Calculated properties

Calculations on Hf2ZrNi4Bi2Sb2 (I-42m) with r2SCAN yield a density-of-states mass of conduction electrons of 0.94 m_0, an effective DOS Nc (T = 300 K) of 2.3e+19 cm^-3, an energy of the next conduction band above the lowest one of 0.04 eV, a hole effective mass of 0.56 m_0, a DOS effective mass m*_DOS (holes) of 1.7 m_0 and a valence band effective density of states Nv at 300 K of 5.4e+19 cm^-3.
Calculations on Hg2PdPuO6 (C2/m) with r2SCAN yield a density-of-states mass of conduction electrons of 8.9 m_0, an effective DOS Nc (T = 300 K) of 6.7e+20 cm^-3, a separation between the lowest conduction band and the next one of the same spin of 0.01 eV, a hole effective mass of 3.0 m_0, a DOS effective mass m*_DOS (holes) of 8.4 m_0 and a valence band effective density of states Nv at 300 K of 6.1e+20 cm^-3.
Calculations on Ba2Pb(OH)6 (R-3) with r²SCAN+rVV10 yield a density-of-states mass of conduction electrons of 2.3 m_0, an effective DOS Nc (T = 300 K) of 8.6e+19 cm^-3, an energy of the next conduction band above the lowest one of 1.12 eV, a hole effective mass of 3.4 m_0, a DOS effective mass m*_DOS (holes) of 5.0 m_0 and a valence band effective density of states Nv at 300 K of 2.8e+20 cm^-3.
With r²SCAN+rVV10, we obtain for Li3PaBr2Cl6 (C2/m) a density-of-states mass of conduction electrons of 26 m_0, an effective DOS Nc (T = 300 K) of 3.4e+21 cm^-3, an energy of the next conduction band above the lowest one of 0.24 eV, a hole effective mass of 6.5 m_0, a DOS effective mass m*_DOS (holes) of 7.4 m_0 and a valence band effective density of states Nv at 300 K of 5.1e+20 cm^-3.
With r2SCAN, we obtain for SrPbCdO2Cl2 (Cm) a density-of-states mass of conduction electrons of 2.1 m_0, an effective DOS Nc (T = 300 K) of 7.4e+19 cm^-3, an energy of the next conduction band above the lowest one of 0.73 eV, a hole effective mass of 2.0 m_0, a DOS effective mass m*_DOS (holes) of 2.2 m_0 and a valence band effective density of states Nv at 300 K of 8.1e+19 cm^-3.
Calculations on C24H30Fe4O14 (P-1) with r²SCAN+rVV10 yield a density-of-states mass of conduction electrons of 7.8 m_0, an effective DOS Nc (T = 300 K) of 5.4e+20 cm^-3, a separation between the lowest conduction band and the next one of the same spin of 0.21 eV, a hole effective mass of 29 m_0, a DOS effective mass m*_DOS (holes) of 11 m_0 and a valence band effective density of states Nv at 300 K of 9.3e+20 cm^-3.
With r²SCAN+U+rVV10, we obtain for Tl6MnBr8 (Fm-3m) a density-of-states mass of conduction electrons of 0.31 m_0, an effective DOS Nc (T = 300 K) of 4.3e+18 cm^-3, a separation between the lowest conduction band and the next one of the same spin of 0.37 eV, a hole effective mass of 0.71 m_0, a DOS effective mass m*_DOS (holes) of 1.3 m_0 and a valence band effective density of states Nv at 300 K of 3.7e+19 cm^-3.
With r²SCAN+rVV10, we obtain for Bi2HfS5 (Cmcm) a density-of-states mass of conduction electrons of 1.5 m_0, an effective DOS Nc (T = 300 K) of 4.5e+19 cm^-3, an energy of the next conduction band above the lowest one of 0.00 eV, a hole effective mass of 0.68 m_0, a DOS effective mass m*_DOS (holes) of 1.9 m_0 and a valence band effective density of states Nv at 300 K of 6.6e+19 cm^-3.
With r²SCAN+rVV10, we obtain for Ca4SbNSe (Cmcm) a density-of-states mass of conduction electrons of 0.43 m_0, an effective DOS Nc (T = 300 K) of 7e+18 cm^-3, an energy of the next conduction band above the lowest one of 0.65 eV, a hole effective mass of 0.44 m_0, a DOS effective mass m*_DOS (holes) of 0.48 m_0 and a valence band effective density of states Nv at 300 K of 8.2e+18 cm^-3.
With r²SCAN+rVV10, we obtain for C2H8Cl2N4O2Zn (P-1) a density-of-states mass of conduction electrons of 0.66 m_0, an effective DOS Nc (T = 300 K) of 1.4e+19 cm^-3, an energy of the next conduction band above the lowest one of 0.76 eV, a hole effective mass of 7.5 m_0, a DOS effective mass m*_DOS (holes) of 7.1 m_0 and a valence band effective density of states Nv at 300 K of 4.7e+20 cm^-3.
Calculations on RbTl2MoF6 (P21/c) with r²SCAN+U yield a density-of-states mass of conduction electrons of 0.45 m_0, an effective DOS Nc (T = 300 K) of 7.6e+18 cm^-3, a separation between the lowest conduction band and the next one of the same spin of 0.00 eV, an energy of the opposite-spin conduction band minimum above the CBM of 0.09 eV, a hole effective mass of 27 m_0 and a DOS effective mass m*_DOS (holes) of 15 m_0.
With r²SCAN+rVV10, we obtain for C16H32CoN6O14 (P-1) a density-of-states mass of conduction electrons of 12 m_0, an effective DOS Nc (T = 300 K) of 1.1e+21 cm^-3, a separation between the lowest conduction band and the next one of the same spin of 0.47 eV, an energy of the opposite-spin conduction band minimum above the CBM of 0.49 eV, a DOS effective mass m*_DOS (holes) of 13 m_0 and a valence band effective density of states Nv at 300 K of 1.1e+21 cm^-3.
With r²SCAN+U, we obtain for PbVWO6 (C2) a density-of-states mass of conduction electrons of 4.1 m_0, an effective DOS Nc (T = 300 K) of 2.1e+20 cm^-3, a separation between the lowest conduction band and the next one of the same spin of 0.17 eV, an energy of the opposite-spin conduction band minimum above the CBM of 0.63 eV, a hole effective mass of 3.5 m_0 and a DOS effective mass m*_DOS (holes) of 2.9 m_0.
With r²SCAN+rVV10, we obtain for C22H32N2NiO10 (P1) a density-of-states mass of conduction electrons of 8.6 m_0, an effective DOS Nc (T = 300 K) of 6.3e+20 cm^-3, a separation between the lowest conduction band and the next one of the same spin of 0.24 eV, an energy of the opposite-spin conduction band minimum above the CBM of 0.88 eV, a hole effective mass of 21 m_0 and a DOS effective mass m*_DOS (holes) of 5.9 m_0.
With r²SCAN+rVV10, we obtain for Rb3LaPu2Te6 (C2/m) a density-of-states mass of conduction electrons of 16 m_0, an effective DOS Nc (T = 300 K) of 1.6e+21 cm^-3, a separation between the lowest conduction band and the next one of the same spin of 0.00 eV, a DOS effective mass m*_DOS (holes) of 14 m_0, a valence band effective density of states Nv at 300 K of 1.3e+21 cm^-3 and an energy offset ΔE to the next same-spin valence band of 0.00 eV.
Calculations on RbBeScS3 (Cmcm) with r2SCAN yield a density-of-states mass of conduction electrons of 1.7 m_0, an effective DOS Nc (T = 300 K) of 5.5e+19 cm^-3, an energy of the next conduction band above the lowest one of 0.16 eV, a hole effective mass of 0.72 m_0, a DOS effective mass m*_DOS (holes) of 1.5 m_0 and a valence band effective density of states Nv at 300 K of 4.5e+19 cm^-3.
With r²SCAN+rVV10, we obtain for C25H27N3O4 (P1) a density-of-states mass of conduction electrons of 8.1 m_0, an effective DOS Nc (T = 300 K) of 5.8e+20 cm^-3, an energy of the next conduction band above the lowest one of 1.35 eV, a hole effective mass of 6.0 m_0, a DOS effective mass m*_DOS (holes) of 6.1 m_0 and a valence band effective density of states Nv at 300 K of 3.8e+20 cm^-3.
Calculations on C11H13NO3S (P-1) with r²SCAN+rVV10 yield a density-of-states mass of conduction electrons of 7.8 m_0, an effective DOS Nc (T = 300 K) of 5.5e+20 cm^-3, an energy of the next conduction band above the lowest one of 0.10 eV, a hole effective mass of 11 m_0, a DOS effective mass m*_DOS (holes) of 7.4 m_0 and a valence band effective density of states Nv at 300 K of 5.1e+20 cm^-3.
Calculations on Sr2ZnAsP (Cmc21) with r²SCAN+rVV10 yield a density-of-states mass of conduction electrons of 0.23 m_0, an effective DOS Nc (T = 300 K) of 2.8e+18 cm^-3, an energy of the next conduction band above the lowest one of 0.57 eV, a hole effective mass of 0.44 m_0, a DOS effective mass m*_DOS (holes) of 0.59 m_0 and a valence band effective density of states Nv at 300 K of 1.1e+19 cm^-3.
Calculations on FrPN2 (C2/c) with r2SCAN yield a density-of-states mass of conduction electrons of 0.36 m_0, an effective DOS Nc (T = 300 K) of 5.5e+18 cm^-3, an energy of the next conduction band above the lowest one of 1.14 eV, a hole effective mass of 2.2 m_0, a DOS effective mass m*_DOS (holes) of 6.1 m_0 and a valence band effective density of states Nv at 300 K of 3.8e+20 cm^-3.
With r²SCAN+rVV10, we obtain for Na2HfCl6 (R-3) a density-of-states mass of conduction electrons of 12 m_0, an effective DOS Nc (T = 300 K) of 1e+21 cm^-3, an energy of the next conduction band above the lowest one of 0.01 eV, a hole effective mass of 1.7 m_0, a DOS effective mass m*_DOS (holes) of 2.2 m_0 and a valence band effective density of states Nv at 300 K of 7.9e+19 cm^-3.
With r²SCAN+U+rVV10, we obtain for FrCoBr3 (P63/mmc) a density-of-states mass of conduction electrons of 11 m_0, an effective DOS Nc (T = 300 K) of 9.4e+20 cm^-3, a separation between the lowest conduction band and the next one of the same spin of 0.00 eV, a hole effective mass of 2.2 m_0, a DOS effective mass m*_DOS (holes) of 4.6 m_0 and a valence band effective density of states Nv at 300 K of 2.5e+20 cm^-3.
Calculations on C8H6FNO (P21) with r²SCAN+rVV10 yield a density-of-states mass of conduction electrons of 4.9 m_0, an effective DOS Nc (T = 300 K) of 2.7e+20 cm^-3, an energy of the next conduction band above the lowest one of 0.03 eV, a hole effective mass of 3.0 m_0, a DOS effective mass m*_DOS (holes) of 5.4 m_0 and a valence band effective density of states Nv at 300 K of 3.1e+20 cm^-3.
With r²SCAN+rVV10, we obtain for CsRb2Cu3As2 (R-3m) a density-of-states mass of conduction electrons of 1.0 m_0, an effective DOS Nc (T = 300 K) of 2.6e+19 cm^-3, an energy of the next conduction band above the lowest one of 0.28 eV, a hole effective mass of 1.2 m_0, a DOS effective mass m*_DOS (holes) of 3.5 m_0 and a valence band effective density of states Nv at 300 K of 1.6e+20 cm^-3.
Calculations on C10H9NO2Se (P-1) with r²SCAN+rVV10 yield a density-of-states mass of conduction electrons of 10 m_0, an effective DOS Nc (T = 300 K) of 8.4e+20 cm^-3, an energy of the next conduction band above the lowest one of 0.13 eV, a hole effective mass of 4.9 m_0, a DOS effective mass m*_DOS (holes) of 4.8 m_0 and a valence band effective density of states Nv at 300 K of 2.7e+20 cm^-3.
With r²SCAN+rVV10, we obtain for CsPd2S3 (R-3m) a density-of-states mass of conduction electrons of 1.2 m_0, an effective DOS Nc (T = 300 K) of 3.5e+19 cm^-3, an energy of the next conduction band above the lowest one of 0.62 eV, a hole effective mass of 3.2 m_0, a DOS effective mass m*_DOS (holes) of 11 m_0 and a valence band effective density of states Nv at 300 K of 9.3e+20 cm^-3.
With r²SCAN+rVV10, we obtain for Na3Ba2PaS6 (C2/m) a density-of-states mass of conduction electrons of 21 m_0, an effective DOS Nc (T = 300 K) of 2.4e+21 cm^-3, an energy of the next conduction band above the lowest one of 0.16 eV, a hole effective mass of 1.6 m_0, a DOS effective mass m*_DOS (holes) of 2.8 m_0 and a valence band effective density of states Nv at 300 K of 1.2e+20 cm^-3.
Calculations on RbNdTe2 (R-3m) with r²SCAN+rVV10 yield a density-of-states mass of conduction electrons of 1.3 m_0, an effective DOS Nc (T = 300 K) of 3.7e+19 cm^-3, an energy of the next conduction band above the lowest one of 1.95 eV, a hole effective mass of 0.55 m_0, a DOS effective mass m*_DOS (holes) of 1.1 m_0 and a valence band effective density of states Nv at 300 K of 2.8e+19 cm^-3.
With r2SCAN, we obtain for ScNbO4 (Pnc2) a density-of-states mass of conduction electrons of 4.0 m_0, an effective DOS Nc (T = 300 K) of 2e+20 cm^-3, an energy of the next conduction band above the lowest one of 0.06 eV, a hole effective mass of 5.5 m_0, a DOS effective mass m*_DOS (holes) of 8.5 m_0 and a valence band effective density of states Nv at 300 K of 6.2e+20 cm^-3.
With r2SCAN, we obtain for Li2CdIrF8 (Cmmm) a density-of-states mass of conduction electrons of 23 m_0, an effective DOS Nc (T = 300 K) of 2.7e+21 cm^-3, a separation between the lowest conduction band and the next one of the same spin of 2.57 eV, an energy of the opposite-spin conduction band minimum above the CBM of 2.28 eV, a hole effective mass of 7.8 m_0 and a DOS effective mass m*_DOS (holes) of 5.7 m_0.
With r²SCAN+U+rVV10, we obtain for InGa2TiBr6 (P-1) a density-of-states mass of conduction electrons of 2.2 m_0, an effective DOS Nc (T = 300 K) of 8e+19 cm^-3, a separation between the lowest conduction band and the next one of the same spin of 0.06 eV, a hole effective mass of 0.50 m_0, a DOS effective mass m*_DOS (holes) of 1.1 m_0 and a valence band effective density of states Nv at 300 K of 3e+19 cm^-3.
With r2SCAN, we obtain for KCuPO4 (Cmce) a density-of-states mass of conduction electrons of 17 m_0, an effective DOS Nc (T = 300 K) of 1.7e+21 cm^-3, a separation between the lowest conduction band and the next one of the same spin of 0.00 eV, a hole effective mass of 6.5 m_0, a DOS effective mass m*_DOS (holes) of 7.7 m_0 and a valence band effective density of states Nv at 300 K of 5.3e+20 cm^-3.